Computed values

Q: What does HSE06 give for Si on Al's site next to a vacancy of N in wurtzite AlN in P63mc (charge -1, spin 1/2, about Cs symmetry, nucleus: Al with 4 N at 1.86 to 1.90 Å, 5.24 Å from the atom with the most spin, mean of 2 alike)?
A: The ²⁷Al nuclear quadrupole coupling constant (NQCC) is -2.43 MHz, the η_EFG is 0.87, the Voronoi atomic spin population ρ is 0.010 electrons, the site-projected net spin of s character (PAW sphere) is 0.003 electrons, the p-orbital spin population in the atom's PAW sphere is 0.004 electrons and the N_d↑ − N_d↓ in the atom's PAW sphere is 0.001 electrons.